Computed values

* In-Ga-Zn oxide (amorphous, 4:2:3 metal atomic ratio), O atom (bonded to 2 In and 1 Zn at 1.90 to 2.17 Å), defect-free, melt-quenched sample 4: HSE06 on r2SCAN geometries (remark: such values missed their lab check; a learned potential made the glass) quadrupole coupling C_Q of ¹⁷O 6.51 MHz
* fluorine interstitial defect in amorphous In-Ga-Zn oxide of metal composition In:Ga:Zn = 1:3:6, site of a threefold-coordinated fluoride anion at charge -1, F bound to Ga at 1.95 Å and Zn at 2.21 and 2.33 Å, EF at the bottom of the conduction band, with respect to ½F2: DFT (r2SCAN) (remark: a learned potential made the glass; not checked against measurements; one site in one model) formation energy (charge -1) -3.47 eV
* gas-phase reaction TeMe(iBu) → TeMe + iBu: r2SCAN-D4//PBE0-D3(BJ) (remark: spin-orbit coupling is treated only roughly) bond dissociation enthalpy at 298 K 194.7 kJ/mol
* clean Mo(110), reaction Mo(NMe2)4 → C8H23MoN4* + H* (by C-H scission; Mo(NMe2)4 = tetrakis(dimethylamido)molybdenum) at a full inhibitor layer of aniline (bound by aniline → C6H6N* + ½ H2; 2.6 per nm²), less one molecule per cell,, 1.54 nm² periodic slab, gas held at 10 Pa: transition-state theory on optB88-vdW//r2SCAN+rVV10 (remark: not checked against measurements; its electronic state is in doubt; with estimated vibrations) log10 of the rate constant of the reaction from the adsorbed state in s⁻¹ (250 °C) 4.1